Calculated properties

Within r²SCAN, La$_{3}$CoAl$_{3}$Sn$_{2}$ (P-62m) is found to have a V/N of 24.6 A^3/atom.